Simulation summary

Compound; Case; Functional; Remark; Result
pristine Cu2O (111) facet; "C atom (in C2H5; bonded to 3 H and C) of reacted GaEt3 (split into C4H10Ga (on O) and C2H5CuO (with CuO from the slab, with no bond to the surface)), surface coverage 0.81 nm⁻²"; r2SCAN+rVV10; "another termination may be more stable; the surface is metastable, as it has a lower form; includes a rearrangement of the slab; other products may be lower"; "shortest C-H bond distance 1.09 angstrom; max. C-H bond distance 1.10 angstrom; bonded C–C distance 1.51 angstrom; height above the topmost non-hydrogen atom of the adsorbate-free surface 2.1 angstrom"
α-cristobalite SiO2(101) with 4.9 single silanols per nm²; "C atom (in a molecule with no bond to the surface; bonded to 3 H and Ga) of intact adsorbed GaMe, coverage 0.61 per nm²"; r2SCAN+rVV10; at best metastable, as a reacted form is lower; "shortest C-H bond distance 1.09 angstrom; max. C-H bond distance 1.10 angstrom; internuclear distance of the carbon-gallium bond 2.03 angstrom; height above the topmost non-hydrogen atom of the adsorbate-free surface 2.3 angstrom"